DFT results

1. α-cristobalite SiO<sub>2</sub>(101) with a single-silanol density of 4.9 nm⁻², band of the Hf-Cl stretch of Cl bonded to Hf (one mode per cell) at the reacting site after the step Hf-O-H* + HfCl4 → Hf-O-HfCl3* + HCl (earlier: HfCl4 binds at O-H and loses Cl as HCl, then H2O replaces the grafted group's Cl with OH, releasing HCl (three times)), slab model with a cell area of 1.6 nm²: r²SCAN+rVV10 (remark: not checked against measurements; the product may have lower forms; less sure, as it couples to atoms that were held) per-cell infrared absorption intensity for light polarized normal to the surface 0.3 km/mol